HSE06 on r2SCAN geometries run on amorphous multicomponent oxide with In, Ga and Zn cations in a mole ratio of 4:2:3, In atom (neighbours O at 2.10, 2.12, 2.19, 2.22 and 2.26 Å; H at 2.01 Å; nearest metal Zn at 3.03 Å; 2.01 Å from the defect) at interstitial H (charge 0; as H on metal; nearest metals In at 2.0 Å, In at 2.2 Å, Ga at 2.3 Å, In at 2.5 Å and In at 3.3 Å) (remark: a learned potential made the glass; this method's Ga and In couplings were 30 to 70% too small in two measured radicals; the isotropic part lacks core polarization; this form is never the stable one in HSE06) finished: isotropic ¹¹⁵In hyperfine coupling = -23.6 MHz, principal ¹¹⁵In hyperfine value (smallest in size) = 36.2 MHz, principal ¹¹⁵In hyperfine value (middle in size) = -52.8 MHz, principal ¹¹⁵In hyperfine value (largest in size) = -54.3 MHz
HSE06 on r2SCAN geometries run on low-density a-InGaZnO4 (ρ = 5.24 g/cm³), In atom (neighbours O at 2.09, 2.12, 2.13, 2.16 and 2.26 Å; nearest metal In at 3.16 Å; 4.21 Å from the defect) at an O vacancy (charge +1; the missing O was bonded to 2 Ga and 1 Zn; nearest metals Ga at 1.8 Å, Ga at 1.8 Å, Zn at 2.2 Å, Ga at 3.2 Å and In at 3.4 Å) (remark: not checked against measurements; a learned potential made the glass; this method's Ga and In couplings were 30 to 70% too small in two measured radicals; the isotropic part lacks core polarization; this form is never the stable one in HSE06) finished: isotropic ¹¹⁵In hyperfine coupling = 100 MHz, principal ¹¹⁵In hyperfine value (smallest in size) = 96.0 MHz, principal ¹¹⁵In hyperfine value (middle in size) = 97.0 MHz, principal ¹¹⁵In hyperfine value (largest in size) = 108 MHz
r²SCAN run on amorphous multicomponent oxide with In, Ga and Zn cations in a mole ratio of 4:1:1, In atom (neighbours O at 2.09, 2.10, 2.12, 2.17 and 2.33 Å; nearest metal Ga at 3.14 Å; 2.46 Å from the defect) at an O vacancy (charge +1; the missing O was bonded to 3 In and 2 Zn; nearest metals In at 2.4 Å, Zn at 2.4 Å, In at 2.5 Å, Zn at 2.5 Å and In at 2.6 Å) (remark: not checked against measurements; a learned potential made the glass; it may ionize in a larger cell; this method's Ga and In couplings were 30 to 70% too small in two measured radicals; the isotropic part lacks core polarization; this form is never the stable one in HSE06) finished: isotropic ¹¹⁵In hyperfine coupling = 188 MHz, principal ¹¹⁵In hyperfine value (smallest in size) = 184 MHz, principal ¹¹⁵In hyperfine value (middle in size) = 184 MHz, principal ¹¹⁵In hyperfine value (largest in size) = 196 MHz
HSE06 on r2SCAN geometries run on amorphous ternary oxide containing indium and zinc in a mole ratio of 1 to 2, In atom (neighbours O at 2.13, 2.13, 2.14, 2.27 and 2.29 Å; nearest metal In at 2.98 Å; 2.21 Å from the defect) at an O vacancy (charge +1; the missing O was bonded to 2 In and 2 Zn; nearest metals In at 2.0 Å, Zn at 2.1 Å, In at 2.2 Å, Zn at 2.9 Å and Zn at 3.5 Å) (remark: not checked against measurements; a learned potential made the glass; it may ionize in a larger cell; this method's Ga and In couplings were 30 to 70% too small in two measured radicals; the isotropic part lacks core polarization; this form is never the stable one in HSE06) finished: isotropic ¹¹⁵In hyperfine coupling = 1027 MHz, principal ¹¹⁵In hyperfine value (smallest in size) = 996 MHz, principal ¹¹⁵In hyperfine value (middle in size) = 997 MHz, principal ¹¹⁵In hyperfine value (largest in size) = 1089 MHz
LAK on r2SCAN geometries run on amorphous ternary oxide containing indium and gallium in a mole ratio of 1 to 5, In atom (neighbours O at 2.08, 2.11, 2.18, 2.18 and 2.35 Å; H at 2.00 Å; nearest metal Ga at 3.08 Å; 2.0 Å from the defect) at an O vacancy holding two H (charge +1; as two H on metals; the missing O was bonded to 1 In and 3 Ga; nearest metals Ga at 2.1 Å, Ga at 2.3 Å, In at 2.3 Å, Ga at 2.9 Å and In at 3.6 Å) (remark: a learned potential made the glass; the structure isn't a minimum in HSE06; the isotropic part lacks core polarization; this form is never the stable one in HSE06) finished: isotropic ¹¹⁵In hyperfine coupling = 20.4 MHz, principal ¹¹⁵In hyperfine value (smallest in size) = 18.4 MHz, principal ¹¹⁵In hyperfine value (middle in size) = 19.1 MHz, principal ¹¹⁵In hyperfine value (largest in size) = 23.7 MHz
LAK on r2SCAN geometries run on amorphous ternary oxide containing indium and gallium in a mole ratio of 1 to 1, In atom (neighbours O at 2.01, 2.06, 2.09, 2.27 and 2.54 Å; nearest metal Ga at 3.30 Å; 3.92 Å from the defect) at an O vacancy holding one H (charge 0; as H on metal; the missing O was bonded to 1 In and 2 Ga; nearest metals In at 1.6 Å, Ga at 2.0 Å, Ga at 2.7 Å, Ga at 3.5 Å and In at 3.7 Å) (remark: not checked against measurements; a learned potential made the glass; the isotropic part lacks core polarization; this form is never the stable one in HSE06) finished: isotropic ¹¹⁵In hyperfine coupling = 52.4 MHz, principal ¹¹⁵In hyperfine value (smallest in size) = 50.1 MHz, principal ¹¹⁵In hyperfine value (middle in size) = 50.4 MHz, principal ¹¹⁵In hyperfine value (largest in size) = 56.8 MHz
HSE06 on r2SCAN geometries run on amorphous In-Ga-Zn oxide (In:Ga:Zn = 5:1:6), In atom (neighbours O at 2.09, 2.09, 2.10, 2.14 and 2.34 Å; nearest metal Zn at 2.90 Å; 2.5 Å from the defect) at an O vacancy (charge +1; the missing O was bonded to 2 In and 2 Zn; nearest metals In at 2.0 Å, Zn at 2.0 Å, In at 2.5 Å, Zn at 2.7 Å and Zn at 3.1 Å) (remark: not checked against measurements; a learned potential made the glass; it may ionize in a larger cell; this method's Ga and In couplings were 30 to 70% too small in two measured radicals; the isotropic part lacks core polarization; this form is never the stable one in HSE06) finished: isotropic ¹¹⁵In hyperfine coupling = 504 MHz, principal ¹¹⁵In hyperfine value (smallest in size) = 489 MHz, principal ¹¹⁵In hyperfine value (middle in size) = 491 MHz, principal ¹¹⁵In hyperfine value (largest in size) = 533 MHz
HSE06 on r2SCAN geometries run on amorphous multicomponent oxide with In, Ga and Zn cations in a mole ratio of 3:2:1, In atom (neighbours O at 2.01, 2.13, 2.19 and 2.22 Å; nearest metal Ga at 2.86 Å; 1.91 Å from the defect) with the most spin in its sphere at an O vacancy (charge +1; the missing O was bonded to 3 In and 1 Ga; nearest metals In at 1.9 Å, In at 2.3 Å, In at 2.5 Å, Ga at 2.8 Å and In at 3.8 Å) (remark: not checked against measurements; a learned potential made the glass; it may ionize in a larger cell; this method's Ga and In couplings were 30 to 70% too small in two measured radicals; the isotropic part lacks core polarization; this form is never the stable one in HSE06) finished: isotropic ¹¹⁵In hyperfine coupling = 2456 MHz, principal ¹¹⁵In hyperfine value (smallest in size) = 2388 MHz, principal ¹¹⁵In hyperfine value (middle in size) = 2393 MHz, principal ¹¹⁵In hyperfine value (largest in size) = 2587 MHz
HSE06 on r2SCAN geometries run on amorphous multicomponent oxide with In, Ga and Zn cations in a mole ratio of 2:3:1, In atom (neighbours O at 2.10, 2.15, 2.20, 2.21, 2.21 and 2.31 Å; nearest metal Ga at 2.88 Å; 4.53 Å from the defect) at an O vacancy (charge +1; the missing O was bonded to 2 In and 1 Ga; nearest metals Ga at 1.6 Å, In at 2.5 Å, In at 2.6 Å, Zn at 2.9 Å and Ga at 2.9 Å) (remark: not checked against measurements; a learned potential made the glass; this method's Ga and In couplings were 30 to 70% too small in two measured radicals; the isotropic part lacks core polarization; this form is never the stable one in HSE06) finished: isotropic ¹¹⁵In hyperfine coupling = 76.4 MHz, principal ¹¹⁵In hyperfine value (smallest in size) = 74.6 MHz, principal ¹¹⁵In hyperfine value (middle in size) = 74.8 MHz, principal ¹¹⁵In hyperfine value (largest in size) = 79.8 MHz
LAK on r2SCAN geometries run on amorphous multicomponent oxide with In, Ga and Zn cations in a mole ratio of 1:1:2, In atom (neighbours O at 2.11, 2.14, 2.21, 2.24, 2.31 and 2.40 Å; nearest metal Zn at 2.90 Å; 3.91 Å from the defect) at an O vacancy (charge +1; the missing O was bonded to 2 In and 2 Zn; nearest metals Zn at 2.0 Å, In at 2.1 Å, In at 2.3 Å, Zn at 2.4 Å and In at 3.2 Å) (remark: not checked against measurements; a learned potential made the glass; the isotropic part lacks core polarization; this form is never the stable one in HSE06) finished: isotropic ¹¹⁵In hyperfine coupling = 86.0 MHz, principal ¹¹⁵In hyperfine value (smallest in size) = 84.0 MHz, principal ¹¹⁵In hyperfine value (middle in size) = 85.0 MHz, principal ¹¹⁵In hyperfine value (largest in size) = 88.0 MHz
HSE06 on r2SCAN geometries run on amorphous multicomponent oxide with In, Ga and Zn cations in a mole ratio of 1:3:2, In atom (neighbours O at 2.09, 2.10, 2.22, 2.42 and 2.47 Å; nearest metal Zn at 3.14 Å; 2.26 Å from the defect) with the most spin in its sphere at an O vacancy (charge +1; the missing O was bonded to 1 In, 1 Ga and 1 Zn; nearest metals In at 2.3 Å, Zn at 2.3 Å, Ga at 2.6 Å, Zn at 3.2 Å and Ga at 3.6 Å) (remark: not checked against measurements; a learned potential made the glass; it may ionize in a larger cell; this method's Ga and In couplings were 30 to 70% too small in two measured radicals; the isotropic part lacks core polarization; this form is never the stable one in HSE06) finished: isotropic ¹¹⁵In hyperfine coupling = 2573 MHz, principal ¹¹⁵In hyperfine value (smallest in size) = 2511 MHz, principal ¹¹⁵In hyperfine value (middle in size) = 2514 MHz, principal ¹¹⁵In hyperfine value (largest in size) = 2695 MHz
r²SCAN run on amorphous In-Zn oxide (In:Zn = 1:1), In atom (neighbours O at 2.07, 2.11, 2.13, 2.16 and 2.39 Å; H at 2.43 Å; nearest metal Zn at 2.99 Å; 2.43 Å from the defect) at interstitial H (charge 0; as H on metal; nearest metals Zn at 1.7 Å, In at 2.1 Å, In at 2.4 Å, In at 3.0 Å and In at 3.3 Å) (remark: a learned potential made the glass; the structure isn't a minimum in HSE06; this method's Ga and In couplings were 30 to 70% too small in two measured radicals; the isotropic part lacks core polarization; this form is never the stable one in HSE06) finished: isotropic ¹¹⁵In hyperfine coupling = -67.9 MHz, principal ¹¹⁵In hyperfine value (smallest in size) = -65.7 MHz, principal ¹¹⁵In hyperfine value (middle in size) = -67.1 MHz, principal ¹¹⁵In hyperfine value (largest in size) = -70.9 MHz